Calculated properties

crystal & symmetry & case & method & remark & work function Φ [eV] \\
\hline
YIr4Ga6 & - & (001) film, about 9 Å thick (on the ordered crystal's own axes) & vdW-DF2 & - & 4.72 \\
C5 Ta3 V2(100) slab & C2/m, monoclinic & 8.9 Å film & HSE06 & - & 4.13 \\
C2 Mo3 N2 Zr1(010) slab & C2/m, monoclinic & 7.4 Å film & PBEsol & - & 3.71 \\
Nb5 Ta4 Ti1(101) slab & P4/mmm, tetragonal & 9.6 Å film & HSE06 & - & 3.64 \\
C6 Hf5 Sc1 & - & (010) slab, about 10 Å thick ({110} on the underlying cubic axes), with Zr for the outermost Hf & r²SCAN & - & 3.40 \\
beta-MoB(100) slab & Cmcm, orthorhombic & 6.3 Å film & r²SCAN & - & 4.35 \\
HgSnBi2 & - & (11-20) film, about 9 Å thick ({110} on the underlying cubic axes), with Mg for the outermost Hg & HISS & - & 4.31 \\
BaRu2Ge2 & Fddd & (010) surface, 15.7 Å film & HSE06 & - & 3.82 \\
Ir6 Ti5 Zn1(001) slab & Immm, orthorhombic & 6.2 Å film & LDA & - & 4.46 \\
AuBi2Sb & R-3m & (10-10) surface, 11.2 Å film & PBEsol & - & 4.37 \\
Nb1 Ti8(001) slab & I4/mmm, tetragonal & 4.0 Å film & HSE06 & - & 4.18 \\
Se4 V3(010) slab & C2/m, monoclinic & 8.3 Å film & HSE06 & not the ground state; doubtful & 4.94 \\